DFT results

According to PBE, Mg<sub>2</sub>SnGeO<sub>6</sub> (R3) has an orientationally averaged effective hole mass (harmonic average) of 1.921 mₑ.